According to DFT-HSE06, Cl substituting for Br in H6AlO4Br in C2/c (1 in 4) has a ΔE_sub of -0.29 eV.
According to DFT-r2SCAN, CaAgAl6 in P4/mmm has an average DOS within approximately ±0.4 eV of the Fermi level of 0.224 states/eV per atom.
At the DFT-r2SCAN level, Ni5InTe in P4/mmm shows an average DOS within approximately ±0.4 eV of the Fermi level of 0.590 states/eV per atom.
According to r²SCAN+D3(BJ), neutral C at an interstitial site in Ca2 Ga4 Pt3 Rh1 in #115 (30-atom simulation cell, with respect to the elemental phases) has a formation energy E_f of 3.03 eV.
At the DFT (LDA) level, H6 Ir1 Li1 Rb2(11-20) in #164 (t_film = 5.9 Å) shows a VBM depth below vacuum of 3.93 eV.
According to PET-OMat-S+D3(BJ) (machine-learned potential), a free-standing 2D crystal of chromium silicon tritelluride in #148 (2 monolayers) has an energy of cleavage of 0.45 J/m^2.
At the optB86b-vdW level, Ga1 Mg3 in #221 (remark: doubtful: it includes the strain energy of another functional's geometry) shows a formation energy of -0.08 eV atom⁻¹.
According to DFT-PBEsol, Ca3 Rh1 Sr1 in #2 has an average DOS within approximately ±0.2 eV of the Fermi level of 0.653 states/eV per atom, a G_Hill of 11.84 GPa, a VRH Young's modulus of 30.02 GPa, a Poisson's ratio from the Hill-averaged bulk and shear moduli of 0.268, a vL (polycrystal) of 3.520 km/s and a transverse acoustic velocity vT in polycrystalline form of 1.982 km/s.